Computed values

harmonic transition-state theory on RPBE//rev-vdW-DF2 predicts that the reaction Ir(EtCp)(chd)* → Ir(chd)* + (EtCp)* on Ir(111) precovered with 5.6 CO per nm² (1.61 nm² cell, chd: 1,3-cyclohexadiene) (remark: any barrier to entering the layer is left out; DFT didn't follow the whole path; the saddle is mainly another motion than the bond's breaking; may be too fast, as any rise to the separated fragments isn't counted) has a log10 of the reactive sticking coefficient at 300 °C, neglecting site blocking by the layer of -31.7.